First-principles data

O vacancy decorated with 2 F atoms near the amorphous SiO₂/amorphous InGaZnO₄ interface, in the amorphous InGaZnO₄, 0.8 Å away from interface 1
functional: HSE06 hybrid DFT
remark: one site in one model; a lower structure may be missing; includes a wider rearrangement of the stack; not checked against measurements
binding energy (positive if bound) relative to 2 free F atoms (charge +2 before and after): 6.37 eV
binding energy (positive if bound) relative to 2 free F atoms (Fermi level at the VBM of amorphous InGaZnO4): 6.37 eV